Formula, System, Functional, Remark, Solution energy (taking up wurtzite BeO and giving off rutile TiO2) [eV per Be], Magnitude of the doping-induced change in the vacuum-level step [eV]
free-standing slab model of the anatase (I41/amd) TiO2 (101) surface containing 6 cation layers, "2×1 cell, bare, 1 Be and 1 V_O per 39 Å² cell with Be substituted for Ti, dopants in the middle layers", LDA on r2SCAN+rVV10 geometries, not checked against measurements, 2.368, 0.17